Simulation summary

InTe in Fm-3m, -3% uniaxial strain along [111]
functional: HSE06
remark: without LO-TO splitting
highest zone-center phonon: 84 cm-1

orthorhombic YMn₂Si₂ in Fmmm, no. 69
functional: HSE06
density of states within about 0.4 eV of the Fermi level: 0.257 states/eV per atom
spin polarisation near the Fermi level: -28.65 %
largest spin moment on one atom: 4.066 μB
lab value: YMn2Si2 (I4/mmm): ordered moment 2.4 μB (for Mn)

NbMo2Pt in Ama2
functional: optB88-vdW
density of states within about 0.2 eV of the Fermi level: 1.204 states/eV per atom

tetragonal GdSnAl₃ in I4mm, no. 107, using the GdGaAl₃ cell parameters
functional: PBEsol
remark: without LO-TO splitting
highest zone-center phonon: 422 cm-1

tetragonal NbTi₃C₂N₂ in I4/mmm, no. 139
functional: PBEsol
formation energy: -1.35 eV/atom

Al2C3N6 in R-3c
functional: SevenNet-l3i5 (machine-learned potential)
bulk modulus: 108 GPa

tetragonal RhIr₂Mg₃ in P4/mmm, no. 123, using the RhNi₂Mg₃ cell parameters
functional: TPSS
density of states within about 0.2 eV of the Fermi level: 0.695 states/eV per atom

trigonal Hf₄Al₂CF in P3̄m1, no. 164
functional: PET-MAD-S 1.6 (machine-learned potential)
volume: 16.6 Å³/atom